Simulation summary

Calculations on a carbon atom occupying an oxygen lattice site neighboring a niobium atom occupying a hafnium lattice site in monoclinic HfO2 (charge 0, spin 1/2, on the O site with 4 Hf at a mean 2.20 Å, about C1 symmetry, nucleus: Hf with 6 O at 2.03 to 2.28 Å and 1 C at 2.26 Å, 2.26 Å from the atom with the most spin) with r2SCAN on HSE06 geometries (remark: hardly checked against measurements for such a metal; this charge is never the stable one; the isotropic part lacks core polarization) yield an isotropic hyperfine coupling constant of ¹⁷⁷Hf of 25.0 MHz and a ¹⁷⁷Hf anisotropic hyperfine parameter b (A∥ = a + 2b) of 4.33 MHz.